Q: What does DFT (r2SCAN) give for VMoB₂ (space group Pmc2₁)?
A: The avg. Bader charge (V) is 1.17 e, the avg. Bader charge (Mo) is 0.65 e and the avg. Bader charge (B) is -0.91 e.

Task: estimate the DFT (r2SCAN) result for FrPa₂F₁₁ (space group Ibam).
Answer: avg. Bader charge (Fr) 0.98 e, avg. Bader charge (Pa) 3.30 e and avg. Bader charge (F) -0.69 e